Computed values

## NiRhAl2 [P4/mmm]
DFT-r2SCAN results
average Ni Bader charge: -1.37 e
average Rh Bader charge: -2.59 e
average Al Bader charge: 1.98 e

## YNiF6 [P-1]
r2SCAN+U results
average Y Bader charge: 2.44 e
average Ni Bader charge: 1.80 e
average F Bader charge: -0.71 e

## Sr2PdAuGa4 [Amm2]
DFT-r2SCAN results
average Sr Bader charge: 1.37 e
average Pd Bader charge: -1.07 e
average Au Bader charge: -1.30 e
average Ga Bader charge: -0.09 e

## BiCuCr2O8 [I-4m2]
r2SCAN+U results
average Bi Bader charge: 2.21 e
average Cu Bader charge: 0.93 e
average Cr Bader charge: 2.19 e
average O Bader charge: -0.94 e